TaVO5 in Pnma, Mo substituting for Ta, 1 in 4; DFT-PBEsol (remark: doubtful); net spin magnetic moment per cell: 0.279 μB; maximum local spin moment: 0.122 μB
ordered Mo0.5W0.5Se2 in P-3m1, neutral Se-on-W antisite defect (Se_W), 36-atom cell; PBE+D3(BJ) (remark: doubtful); net spin magnetic moment per cell: 0.456 μB; maximum local spin moment: 0.104 μB
InGaTe2, Zn substituting for Ga in a sheet, 1 in 9; DFT-PBEsol (remark: doubtful); net spin magnetic moment per cell: 0.500 μB; maximum local spin moment: 0.035 μB
MgSiO3 in R32, neutral Mg-on-Si antisite defect (Mg_Si), 40-atom cell; DFT-r2SCAN; net spin magnetic moment per cell: 2 μB; maximum local spin moment: 0.297 μB
SnBiSbTe4, neutral Bi-on-Sn antisite defect (Bi_Sn) in a sheet, 28-atom cell; DFT-PBEsol (remark: doubtful); net spin magnetic moment per cell: 0.002 μB; maximum local spin moment: 0.001 μB
hausmannite (Mn3O4), neutral Mn-site vacancy (V_Mn) (site 1 of 2), 28-atom cell; r²SCAN+rVV10 (remark: not the ground state); net spin magnetic moment per cell: 45 μB; maximum local spin moment: 3.952 μB
CsReO4 in Fddd, Mo substituting for Re (Mo_Re), 1 in 4; MS2; net spin magnetic moment per cell: 1 μB; maximum local spin moment: 0.166 μB
LaLuCO in R3m, neutral Lu-site vacancy (V_Lu), 28-atom cell; DFT-PBEsol; net spin magnetic moment per cell: 3 μB; maximum local spin moment: 0.273 μB
4H-Ge in P63/mmc, neutral Ge vacancy (site 1 of 2), 32-atom cell; rSCAN; net spin magnetic moment per cell: 0.001 μB; maximum local spin moment: 0.000 μB
wurtzite MgTe in P63mc, Sb substituting for Te, 1 in 18; DFT-PBE; net spin magnetic moment per cell: 1 μB; maximum local spin moment: 0.483 μB
Ga7AlP6Sb2 in Pm, neutral Ga-on-Sb antisite defect (Ga_Sb) (next to 2 Al and 2 Ga), 32-atom cell; DFT-PBEsol (remark: doubtful: the moment doesn't fit the electron count, so bands are partly filled on this k-mesh); net spin magnetic moment per cell: 0.663 μB; maximum local spin moment: 0.092 μB
RbKMg2F6 in P4/mmm, neutral K-on-Mg antisite defect (K_Mg), 30-atom cell; PBE+D3(BJ); net spin magnetic moment per cell: 0.998 μB; maximum local spin moment: 0.132 μB
H2MnO2 in C2/m, Cu substituting for Mn (Cu_Mn), 1 in 6; rev-vdW-DF2; net spin magnetic moment per cell: 4 μB; maximum local spin moment: 4.458 μB
CdAl4O7 in C2/c, Hg substituting for Al (site 2 of 2), 12.5% Hg; DFT (LDA); net spin magnetic moment per cell: 1 μB; maximum local spin moment: 0.171 μB
Sb2Se3, Ge substituting for Sb (6-fold site) in a sheet, 12.5% Ge; DFT-PBEsol (remark: doubtful); net spin magnetic moment per cell: 0.333 μB; maximum local spin moment: 0.059 μB
ordered Cd0.6Zn0.4S in Cm, neutral Zn-site vacancy (V_Zn) (site 2 of 2), 30-atom cell; WC (remark: doubtful: the moment doesn't fit the electron count, so bands are partly filled on this k-mesh); net spin magnetic moment per cell: 1.094 μB; maximum local spin moment: 0.227 μB